Task: estimate the HSE06 result for the point defect Si_O in cuprite Cu2O.
Answer: distance from the Si atom to its nearest neighbour, Cu (charge -2) 2.21 Å and displacement of the Si atom from the lattice site (charge -2) 0.30 Å